| Formula | Space group | Case | Functional | Remark | Result |
|---|---|---|---|---|---|
| 4H-silicon carbide | P6<sub>3</sub>mc, #186 | Rh<sub>C</sub> center, 4H polytype, quasi-cubic (k) C site, charge -1, Rh relaxed off the site, no free-carrier scattering, averaged over directions | r2SCAN + T-matrix and Boltzmann transport | this method missed its lab check on dopants that give free carriers; the defect's scattering is probably a little low; rough, as it's largely extrapolated to long waves | lattice thermal conductivity at room temperature for a defect concentration of 1 × 10²¹ cm⁻³ 50.1 W/m-K |
| AlN(10-10) (clean surface) | - | F atom (in C5H2F5O2; bonded to C; one of 4 alike) of reacted hexafluoroacetylacetone (enol) (split into C5H2F5O2 (on Al and N) and F (on Al)), coverage 1.08 per nm² | r2SCAN+rVV10 | other products may be lower | d(F–C) 1.31 Å; z coordinate relative to the highest non-hydrogen atom of the slab without adsorbate 3.8 Å |
| 3.0×10²¹ cm⁻³ Tl-doped SiC (polytype 4H, P63mc, C-site dopant fraction 6.25%) | - | periodic array of neutral dopants, site beside 4 Si (hexagonal), at the undoped r2SCAN lattice, site symmetry 3m, no spin-orbit coupling | LAK on r2SCAN geometries | not checked against measurements; the structure may be peculiar to so small a cell; another form is close in energy, and other methods may prefer it | computed mean energy of the second-lowest impurity band in the gap above the valence band edge 1.87 eV; computed second-lowest in-gap impurity band bottom above the VBM 1.49 eV; computed top of the second-lowest impurity band in the gap above the valence band edge 2.14 eV; filled fraction of the second-lowest in-gap dopant band 100 %; Tl weight of the second-lowest in-gap impurity band 31 %; thallium-neighbour weight of the 2nd-lowest impurity band in the gap 26 % |
| RuCl2(CO)3 on Al-terminated RuAl(100) with 5.6 preadsorbed CH3 per nm² | - | supercell area of 1.07 nm² | RPBE//rev-vdW-DF2 | the same calculation in rev-vdW-DF2 missed its lab check on clean surfaces; the layer rearranges into a higher form than its reference, and a lower one may exist | binding energy to the surface (negative if bound) -0.44 eV |
| gaseous Pt(allyl)2 | - | name: bis(allyl)platinum | binary-encounter-Bethe (BEB) theory on G0W0 levels//ωB97X-D3(BJ) | not checked against measurements | peak total electron-impact ionisation cross-section 24.7 Å²; electron energy at the ionization cross section maximum 70 eV |
| HfZrO4 | Pc | Ta on Hf's site, polar orthorhombic phase, Hf and Zr in alternate (001) planes, charge -1, spin 1, about C1 symmetry, nucleus: Zr with 7 O at 2.05 to 2.33 Å, 3.36 Å from the atom with the most spin | DD-PBE0 on HSE06 geometries | hardly checked against measurements for such a metal; the isotropic part lacks core polarization | ⁹¹Zr dipolar hyperfine term T (A∥ = a<sub>iso</sub> + 2T) -0.49 MHz |
| one Sr atom on a substrate-free 1T-PtS<sub>2</sub> single layer with an isolated S vacancy in the upper atomic plane of S | - | where it lands from above, in a periodic sheet of 47 atoms | r2SCAN+rVV10 | - | HOMO energy referenced to vacuum at the atom-bearing face -4.83 eV; ε<sub>LUMO</sub> relative to E<sub>vac</sub> on the atom's side -4.16 eV |
| Si3≡C• + SH near the polar-face SiO<sub>2</sub>/4H-SiC interface | - | 1.0 Å into the 4H-SiC from interface 2, the C face, (000-1), of 4H-SiC against SiO2 | r²SCAN | one site in one model; one charge is only metastable; a lower structure may be missing; a nearby site is lower; a lower state of another sort isn't counted; its depth differs with its charge; the same calculation in HSE06 missed its lab check | Fermi level above the 4H-SiC VBM at which charge states +1 and 0 have equal formation energy -0.03 eV |
| h-boron nitride | - | Be<sub>B</sub>-Si<sub>B</sub> pair, at the measured lattice, charge -1, spin 1/2, about C1 symmetry, nucleus: N with 3 B at 1.44 to 1.45 Å, 3.78 Å from the atom with the most spin | r2SCAN on HSE06 geometries | this charge is never the stable one | C<sub>Q</sub>(¹⁴N) -0.06 MHz; N↑ − N↓ in the atom's Voronoi cell 0.011 electrons |
| gaseous RuH2(PF3)4 | - | 10 Pa in 100 Pa of N2 | unimolecular rate theory on ωB97M-V//PBE0-D3(BJ) | this method missed its lab check on main-group rates | log10 of the upper-bound overall first-order rate of one-step unimolecular decomposition in s⁻¹ at 200 °C -0.7; log10 of the upper-bound overall first-order rate of one-step unimolecular decomposition in s⁻¹ at 300 °C 2.8 |
| α-germanium monoselenide | - | Pb<sub>Ge</sub> center | HSE06 | - | minimum Pb–Se interatomic distance in charge state 0 2.83 Å; Pb displacement from the ideal lattice site, charge state 0 0.30 Å |
| α-cristobalite SiO2(101) with 4.9 single silanols per nm² | - | reaction O-Zr(C5H5)(NMe2)2* + O3 → O-Zr(C5H5)(NMe2)(NMeCH2-OOOH)* (oxidant's insertion; following O-H* + ZrCp(NMe2)3 → O-Zr(C5H5)(NMe2)2* + HNMe2; the grafted Zr is bonded to one O of the surface), 1.63 nm² cell | HSE06-D3(BJ)//r2SCAN+rVV10 | not checked against measurements; a higher saddle may lie on the way; a lower path may exist; one determinant describes ozone poorly | ΔE‡ measured from the infinitely separated reactants -0.22 eV; reverse barrier 2.47 eV |
| gaseous TiF4(NCMe) | - | name: (acetonitrile)tetrafluorotitanium | r2SCAN-D4//ωB97X-D3(BJ) | not checked against measurements; the ion may have a lower form | adiabatic electron affinity (AEA) with the anion as a loose complex of fragments 1.15 eV |
| near-interface O vacancy with added NH, for a-HfO<sub>2</sub> on a-SiO<sub>2</sub> | - | 5.5 Å into the amorphous SiO2 from interface 1 | HSE06 | one site in one model | total spin magnetisation in charge state 0 0.00 μ_B |
| non-crystalline In–Ga–Zn oxide with [In]:[Ga]:[Zn] = 3:1:1 | - | Zn atom (neighbours O at 1.91, 1.93 and 1.94 Å; nearest metal Zn at 3.14 Å; 2.66 Å from the defect) at an O vacancy (charge +2; the missing O was bonded to 3 In and 1 Zn; nearest metals In at 2.2 Å, In at 2.4 Å, Zn at 2.7 Å, In at 2.7 Å and Zn at 2.9 Å) | r2SCAN ΔSCF | not checked against measurements; a learned potential made the glass; without the cell's charged background, about 0.2 eV higher per unit of positive charge | Zn 2p XPS binding energy shift vs. the mean over Zn atoms in the defect-free film 0.70 eV |
| the reaction Al(CH3CH(CH2)CH3)F* → Al(CH3CH(CH2)CH3)* + F* on Al-terminated Ni2Al3(10-11) | - | - | optB88-vdW//rev-vdW-DF2 | this method puts whole depositions too far uphill | ΔE of reaction with adsorbates at infinite separation -0.31 eV |